## tricarbonyl(1,3-cyclohexadiene)ruthenium adsorbed on Si0.5Ge0.5(100)-(2×1), with one H on each dimer atom, not dissociated, surface concentration 0.82E14 cm-2
r2SCAN+rVV10 results
remark: not checked against measurements; one random arrangement of the alloy
ΔE_ads (negative means binding): -0.50 eV

## amorphous In-Ga-Zn oxide (In:Ga:Zn = 3:2:1), nearest metal to an H on metal at an O vacancy holding one H (charge -1; with two electrons trapped on metals)
LAK ΔSCF on r2SCAN geometries results
remark: not checked against measurements; a learned potential made the glass; most sites may ionize in a larger cell; some sites include a lasting rearrangement of the glass; most sites are probably less stable than at charge +1
In 3d ΔBE spread (1σ over the 4 selected sites that are In): 0.38 eV